DFT results

Calculations on neutral interstitial phosphorus in Ga₃PAsSb (P4̄m2, #115) (24-atom cell, μi = μi(pure element)) with HSE (remark: doubtful: it includes the strain energy of another functional's geometry) yield a formation energy of 2.8 eV.
Calculations on the (100) surface of Y2GaSi2 (Immm) (8.0 Å film) with HSE (remark: doubtful: it includes the strain energy of another functional's geometry) yield a surface energy of 1.4 J/m2.
Calculations on a neutral hafnium vacancy in SnZr₂HfSe₈ (P3̄m1, #164) (48-atom cell, μi = μi(pure element)) with r2SCAN+D3(BJ) (remark: doubtful: the cell, or its vacuum, may be too small for this result) yield a formation energy of 7.0 eV.
With AM05, we obtain for an indium substitutional on gold (8-fold site) in Au₆Mg (P4/mmm, #123) (1 out of 24) an electronic DOS in a window of about ±0.4 eV centered on the Fermi energy of 0.296 states/eV per atom.